Simulation summary

At the PET-OMat-S (machine-learned potential) level, La4Co2PdAuC2 (space group I4/mmm) (remark: doubtful: the cell and its end members may not have kept one structure) shows an energy of mixing from La2CoPdC and La2CoAuC in the P4/mmm structure of 0.328 meV/atom.